According to a learned potential, on a structure that the potential relaxed and DFT didn't, Li2PtAg2 [R-3m] has a volume after relaxation with a machine-learning interatomic potential instead of DFT of 14.90 A^3/atom, a MLIP formation energy (MLIP-relaxed structure, no DFT relaxation) of -0.240 eV/atom and a ML-potential decomposition energy (negative if stable, structure relaxed by the potential and not by DFT) of 48 meV atom⁻¹.

At the DFT (r2SCAN) level, Ag2MgSiS4 [Pmn21] shows a bulk modulus K of 60 GPa.

At the DFT (r2SCAN) level, Zn4SnS6 [C222] shows a shear modulus of 30 GPa and a tensile modulus of 75 GPa.

At the r2SCAN+U level, CuRhO2 [P63/mmc] shows a relative weight of four-phonon processes in the scattering of heat-conducting phonons at 300 K (r2SCAN+U Boltzmann transport) of 12.7 %.

At the r2SCAN+D4 level, Y3N2F2 [Cmcm] (remark: the magnetic order is undecided) shows a largest site-resolved magnetic moment of 0.08 μ_B, a net magnetization of 0.06 T and an absolute value of the spin polarization at E_F of 44 %.

According to DFT (r2SCAN), dysprosium borate [C2/c] has a bulk modulus K of 183 GPa.

At the r2SCAN+rVV10 level, AgBi4Rh7SnSe11 [R3] shows a crystallographic density D_x of 9.05 g/cc and a cohesive energy (E_coh) of 4.12 eV/atom.

According to DFT (r2SCAN), Ta3Mo4Re [P4/mmm] has a formation energy from the elements of -0.3 eV/atom.

At the r2SCAN+rVV10 level, Nb3TeIBr3Cl3 [P3m1] shows a magnetic moment per atom of 0.0 μB per atom.

According to r2SCAN+rVV10, scheelite-type yttrium orthovanadate has a magnetic moment per atom of 0.0 μB per atom.

At the DFT (r2SCAN) level, Ba3Lu2YInO9 [R3] shows a shear modulus of 55 GPa and a tensile modulus of 142 GPa.

At the r2SCAN+rVV10 level, HfRhBi [Pnma] shows a formation energy from the elements of -0.5 eV/atom.

According to Boltzmann equation in the hybrid HSE06, ZnMnS2 [Pna21] (remark: without scattering by spins) has a highest-to-lowest directional ratio of lattice thermal conductivity κ_l at 300 K obtained by solving the BTE with HSE06 of 1.03, a HSE06 lattice thermal conductivity along the least conductive direction at 300 K of 21.1 W/m·K and an average lattice thermal conductivity at 300 K from the Boltzmann transport equation (HSE06) of 21.35 W/m·K.

At the DFT (r2SCAN) level, Ag2BeSnS4 [I-42m] shows a formation energy from the elements of -0.5 eV/atom.

According to isotropic Eliashberg theory in r2SCAN, TiMoB4 [P6/mmm] (spin-orbit: if heavy) has a superconducting T_c within the isotropic approximation to Eliashberg theory of 9.2 K.

According to DFT (r2SCAN), SrCu3O4 [Pm-3n] has a mean atomic volume of 11 A^3/atom.